Random substitution of nickel by rhodium in nickel monosilicide [Pnma] (c = 12.0/100 per lattice site, or 24% relative to Ni sites only) was studied in GGA-PBEsol (remark: a cell changed shape, which a film might not allow), where its typical Rh–Rh NN distance equals 2.83 Å, its typical nearest-neighbor distance from Rh to Ni equals 2.72 Å, its typical nearest-neighbor distance from Rh to Si equals 2.34 Å, its typical Ni–Ni NN distance equals 2.68 Å, its typical nearest-neighbor distance from Ni to Si equals 2.29 Å and its typical Si–Si NN distance equals 2.62 Å.